Ti₂AlN (P6₃/mmc, no. 194), Nb interstitial migration by r²SCAN => magnetic moment of Nb in the lowest-energy state 0 μB, ΔV_rel (ground state) 16.0 Å³, shortest Nb-Al distance in the lowest-energy state 2.69 Å, shortest Nb-Ti distance in the lowest-energy state 2.84 Å